zinc-blende GaSb (F-43m, cubic) by PET-MAD-S 1.6+D3(BJ) (machine-learned potential) -> Vickers hardness predicted by an empirical model 4.368 GPa, longitudinal wave speed c_L in a polycrystal 4.008 km s⁻¹, polycrystalline transverse sound velocity 2.274 km s⁻¹, elastic Debye temperature θ_D 246.7 K; vs experiment: Knoop hardness 450 kgf/mm² (300 K), longitudinal speed of sound 4.26 km/s (298 K), transverse speed of sound 2.52 km/s, Debye temperature 265 K
alpha-Ge by GFN1-xTB (tight binding) -> Vickers hardness predicted by an empirical model 5.131 GPa, longitudinal wave speed c_L in a polycrystal 4.818 km s⁻¹, polycrystalline transverse sound velocity 2.621 km s⁻¹, elastic Debye temperature θ_D 300.2 K; vs experiment: Knoop hardness 780 kgf/mm² (diamond, 300 K), longitudinal speed of sound 5.41 km/s, transverse speed of sound 3.18 km/s (298 K, quasi-isotropic), Debye temperature 360 K (diamond type)